Simulation summary

r2SCAN predicts that BW4Y (Cmcm) has an enthalpy of formation of 0.01 eV/atom.
r2SCAN predicts that CaNi2Si2 (I4/mmm) has a density of 4.70 g/cc, a formation energy ΔEcp relative to the most competing phases of -40 meV/atom, a cohesive energy of 4.79 eV/atom and an electronic density of states at the Fermi level N(EF) of 0.54 per eV per atom.